Simulation summary

DFT-r2SCAN run on MgAgAs-type ScAuSn finished: GH = 50.84 GPa, E_Hill = 130.5 GPa, elastic stiffness constant C11 = 150.6 GPa, elastic stiffness constant C12 = 75.49 GPa, elastic stiffness constant C44 = 62.25 GPa
rev-vdW-DF2 run on Pb2Sn2S3Se (Pm) (remark: doubtful: it includes the strain energy of another functional's geometry) finished: heat of formation = -0.58 eV atom⁻¹
HSEsol run on GaAl3B2As6 (Cm), ε_biax = -0.5% in the (001) plane finished: theoretical band gap = 1.00 eV
WC run on GaAl2PAs2 (P3m1), ε_biax = +1% in the (0001) plane finished: atomic volume = 22.4 Å^3/atom
DFT-PBEsol run on ZrHfSe2Te2, sheet, on the lattice of ZrTiSe2Te2 finished: mean nearest-neighbour distance = 2.706 Å, separation of the outermost nuclei along the surface normal = 3.487 Å, mean Hf-site bond distance (CN = 6) = 2.744 Å
DFT-PBE run on Sr2TiPbO6 (P4/mmm) finished: bulk modulus K = 133 GPa
DFT-PBE run on Re2CoSi (F-43m) finished: electronic DOS in a window of about ±0.2 eV centered on the Fermi energy = 0.619 states/eV per atom, Fermi-surface average of vF = 3.091 10⁵ m/s, spin polarization near the Fermi level = -16.70 %, maximum spin magnetic moment on a single atom = 1.461 Bohr magnetons
GW (G₀W₀@PBE) run on Cu3NbSe2S2 (Cmm2) finished: theoretical direct band gap = 2.741 eV
DFT-HSE06 run on brookite (TiO2), -1% axial strain in the [001] direction finished: theoretical direct band gap = 3.776 eV [observed: unstrained TiO2 (brookite, Pbca): band gap 3.2 eV (direct)]
DFT-r2SCAN run on YNi2P2 (I4/mmm) finished: lowest q = 0 optical phonon frequency ν_opt (minus sign if imaginary) = 135.5 cm^-1
r²SCAN+D4 run on InS (P-6m2) (remark: doubtful: it includes the strain energy of another functional's geometry) finished: heat of formation = -0.74 eV atom⁻¹ [observed: InS (Pnnm): formation enthalpy -138.1 kJ/mol (298.15 K)]
PET-OMAD-S (machine-learned potential) run on Ti2Ru4RhAl3 (P4mm), -2.25% biaxial strain in the (110) plane finished: atomic volume = 13.2 Å^3/atom
DFT-PBEsol run on InSb (Pmmn) finished: density = 7.323 g/cm³, mean nearest-neighbour distance = 3.026 Å, a-axis lattice constant = 5.785 Å, unit-cell parameter b = 5.807 Å, length of lattice vector c = 3.194 Å, shortest distance between indium and a neighbouring atom = 3.026 Å [observed: InSb (cubic, F-43m): density 5.78 g/cm³]
DFT (LDA) run on Zn2InGaAl2O8 (Pm) finished: theoretical band gap = 1.77 eV
DFT-PBEsol run on ordered In0.5Ga0.5N (P3m1), +1.5% axial strain in the [1-100] direction finished: strain energy Es = 1.741 meV/atom, σ (uniaxial, tension positive) = 2.899 GPa
DFT-PBE run on BaCdPF (P4/nmm) finished: atomic volume = 22.9 Å^3/atom